Simulation summary

Formula  Space group  Functional  Mean atomic volume [Å³/atom]
MoN2Ti  R-3m, no. 166  r2SCAN meta-GGA  9.8